WHfTe4 (P3m1), external pressure of 2 GPa by rev-vdW-DF2 → change in volume -5.059 %
Pb3C2Ge (P3m1), at 1 GPa by DFT-PBEsol → change in volume -1.580 %
Ti8C5 (R-3m), external pressure of 8 GPa by DFT-PBE → change in volume -4.255 %
TlInSSe (P4/mmm), at 1 GPa by DFT-PBE → change in volume -1.879 %
LiFeF4 (I41/amd), external pressure of 5 GPa by DFT-PBE (remark: not the ground state) → change in volume -7.714 %
NbOCl3 (P42/mnm), external pressure of 3 GPa by r2SCAN+D3(BJ) → change in volume -10.58 %
V2O2Te (I41md), external pressure of 15 GPa by DFT-PBEsol → change in volume -20.26 %
SrFe2ZrO6 (P4/mmm), at 3 GPa by DFT (LDA) → change in volume -1.240 %